DFT results

[r2SCAN+rVV10] bare TiN(100), reaction InMe3 → InMe2* + Me* (InMe3 = trimethylindium), 1.16 nm² cell (remark: a structure isn't fully relaxed): qB(reacting Ti, TS) from Bader charge analysis = 1.94 e, qB(reacting N, TS) from Bader charge analysis = -1.80 e, qB(reacting In, TS) from Bader charge analysis = 1.00 e, qB(reacting C, TS) from Bader charge analysis = -0.43 e
[r2SCAN+rVV10] bare C54-TiSi2(001), reaction MoCl5 → MoCl4* + Cl* at a full inhibitor layer of acetic acid (bound by AcOH → C2H3O2* + H*; 3.2 per nm²), 1.57 nm² cell (remark: an unconfirmed saddle; the slab has a lower form): qB(reacting Ti, TS) from Bader charge analysis = 1.46 e, qB(reacting Si, TS) from Bader charge analysis = -0.12 e, qB(reacting Mo, TS) from Bader charge analysis = 1.46 e, qB(reacting Cl, TS) from Bader charge analysis = -0.61 e
[r2SCAN+rVV10] (110)-oriented rutile TiO2 whose chlorinated surface holds 2.6 terminal and 2.6 bridging Cl ligands per square nanometre, etch step *TiCl + HCl(g) → *TiCl-Cl + H (on 1 O) (HCl splitting its H-Cl bond), in-plane supercell area: 1.15 nm2 (remark: includes the strain of a crowded layer; sensitive to the slab's thickness; the saddle covers only a later part of the step): Bader charge of the reacting Ti atom in the activated complex = 2.33 e, Bader charge of the reacting O atom in the activated complex = -1.06 e, Bader charge of the reacting Cl atom in the activated complex = -0.43 e, Bader charge of the reacting H atom in the activated complex = 0.45 e